Q: What does HSE06 give for Cd₃Al₂S₅Se in R3?
A: The computed minimum direct band gap is 3.007 eV.

Q: What does HSE06 give for Cu₂B₂S₃Se in Pc (under uniaxial strain of -1.5% in the [100] direction)?
A: The computed minimum direct band gap is 2.494 eV and the median energy of optical excitations is 6.671 eV.